1. *CH<sub>3</sub>CHCH → *CH<sub>3</sub>CCH + *H on Mo<sub>3</sub>Si(110) (Si-terminated): r²SCAN+rVV10//rev-vdW-DF2 (remark: the same calculation in rev-vdW-DF2 missed its lab check) transition-state energy relative to the adsorbed reactant 0.79 eV